* FeAl5 (P21/m), neutral Al vacancy defect (site 3 of 4), 36-atom cell: DFT-r2SCAN average outward movement of the atoms coordinating the defect site -0.046 angstrom, maximum atomic displacement in the host lattice 0.181 angstrom
* Ca3Cu2O5 (Immm), (010) surface, 7.6 Å film: DFT-HSE06 (remark: doubtful: this k-mesh is coarse for a metal) ionisation energy 4.4 eV
* ZnN4H8Cl2 (C2/m), Br substituting for Cl, 1 in 6: SevenNet-l3i5 (machine-learned potential) energy of substitution 0.3 eV
* Zr2B(11-20) surface (R3m), 9.5 Å film: vdW-DF3-opt1 (remark: doubtful: the cells may differ in a second way, such as a distortion that only some of them made, so their differences needn't come from the stated change) density of states N(E) averaged over approximately E_F ± 0.2 eV 1.000 states/eV per atom
* Mo2Ir5Pt (Amm2), neutral Ir vacancy defect (site 2 of 3), 32-atom cell, from the pure elements: SCAN+rVV10 (remark: doubtful: it includes the strain energy of another functional's geometry) ΔE_f 2.3 eV
* Ga2SiO5 (Cmcm), Ni on the Ga site, 12.5% Ni: DFT-r2SCAN lattice parameter a 3.549 angstrom, length of lattice vector b 9.660 angstrom, c 9.306 angstrom, average distance from the impurity site to the 6 nearest atoms 1.982 angstrom, ΔV/V (per-atom volumes) -0.378 %
* Sb4Se4TeS (C2/m): DFT (LDA) volume 26 Å^3/atom
* Cu2SiS3 (Cmc21): PET-MAD-S 1.6+D3(BJ) (machine-learned potential) volume 17 Å^3/atom
* ordered Sr0.5Ca0.5CuP (P-3m1): DFT-PBEsol frequency of the lowest Γ-point optical mode (negative values denote imaginary frequencies) 100.4 cm-1
* CSi2Ge (Pmn21): DFT-HSE06 theoretical band-gap energy 0.0 eV
* Sr5N2Se2 (C2/m), (100) surface, 11.5 Å film: HSEsol (remark: doubtful: it includes the strain energy of another functional's geometry) surface energy γ 0.4 J/m²
* ordered AlP0.125As0.75Sb0.125 (Pmm2), Se on the Sb site, 1 in 4: DFT-r2SCAN (remark: doubtful) energy of substitution -0.5 eV
* LaRu2AlO6 (Pmn21), Hf substituting for La, 1 in 4: DFT-PBEsol density of states N(E) averaged over approximately E_F ± 0.4 eV 0.587 states/eV per atom
* CdIn2GeN4 (I-42m), neutral interstitial Cd, 32-atom cell: mTASK theoretical largest gap near E_F 0.542 eV, theoretical energy of the lowest unoccupied state relative to the highest occupied state 0.000 eV
* ordered Sc3AsTe1.5Se0.5 (C2/m), neutral Sc vacancy defect (next to 1 As, 2 Se and 3 Te), 36-atom cell: OFR2 density of states N(E) averaged over approximately E_F ± 0.4 eV 0.478 states/eV per atom
* ordered Ge0.5Sn0.5Se0.25S0.25Te0.5 (Pm): DFT-HSE06 (remark: doubtful: it includes the strain energy of another functional's geometry) enthalpy of mixing ΔH_mix from the R3m end members GeSnSTe and GeSnSeTe -1.101 meV atom⁻¹
* La4HfAs5 (I4), (100) surface, 9.4 Å film: DFT-r2SCAN density of states N(E) averaged over approximately E_F ± 0.2 eV 0.373 states/eV per atom
* Sn3TeSeS2 (P-1): DFT-r2SCAN (remark: doubtful: it includes the strain energy of another functional's geometry) formation energy from the elements -0.3 eV per atom
* FrPbBi (Imm2), (100) surface, 10.3 Å film: DFT-HSE06 mean nearest-neighbour (NN) spacing 3.428 angstrom, film thickness measured between the outermost atomic centers 10.01 angstrom, shortest interatomic distance d_min 2.998 angstrom
* W4Ni9 (R-3m), (10-11) surface, 3.9 Å film: DFT-HSE06 (remark: doubtful: it includes the strain energy of another functional's geometry) surface energy γ 2.6 J/m²
* lead polonide(110) surface (Fm-3m), 11.6 Å film: DFT-r2SCAN mean nearest-neighbour (NN) spacing 3.220 angstrom, film thickness measured between the outermost atomic centers 9.463 angstrom, shortest interatomic distance d_min 3.158 angstrom
* BaAgF5 (P-1), neutral F vacancy (site 3 of 5), 28-atom cell: DFT-PBEsol net spin magnetisation per cell 1 Bohr magnetons
* SrMg6Ga2 (P4/mmm), In on the Mg site (site 1 of 3), 1 in 24: vdW-DF-cx density of states N(E) averaged over approximately E_F ± 0.4 eV 0.390 states/eV per atom
* MgScGa (P63/mmc): optB88-vdW density of states N(E) averaged over approximately E_F ± 0.2 eV 0.244 states/eV per atom